- wurtzite gallium mononitride in P63mc, No. 186, Ir interstitial (Ir_i), charge -1, atom: Ir with 3 N at 2.10 to 2.49 Å and 5 Ga at 2.19 to 2.54 Å, part of the defect: PBEsol ΔSCF on r2SCAN geometries (remark: such values missed their lab check, which had only other elements; the frozen core may make Ir's shifts too large) Ir 4f binding energy minus that of interstitial iridium in charge state +1 -2.68 eV